[DD-RSH-CAM] 2H-WSe2: strong optical absorption onset E_onset at 10 μm⁻¹ = 2.132 eV, reflectance R at λ = 589 nm = 38.52 %, 589 nm refractive index = 4.230, extinction coefficient at 589 nm = 0.412, 193 nm refractive index = 2.284, extinction coefficient at 193 nm = 2.736; vs experimental value: refractive index 4.5 (at 589 nm, only one index listed)
[BLYP] Ti2PtAl3 (space group Cmmm): DOS within ~0.2 eV of EF = 0.679 states/eV per atom